DFT results

## trigonal Ti8Si2C3N3 (P-3m1), zirconium atom occupying a titanium lattice site (next to 6 N), 4.17% Zr-doped
r2SCAN results
lattice parameter along the a axis: 3.042 Å
unit-cell edge length c: 22.64 Å
⟨d⟩ from the doped site to its 6 NNs: 2.207 Å
volume change per atom: 1.207 %